Computed values

[HSE06+SOC] rhombohedral GeTe: undoped conductivity over relaxation time (300 K) = 3.6e-05 ×10¹⁸ per Ω m s, undoped conductivity over relaxation time (600 K) = 0.035 ×10¹⁸ per Ω m s, undoped conductivity over relaxation time (900 K) = 0.51 ×10¹⁸ per Ω m s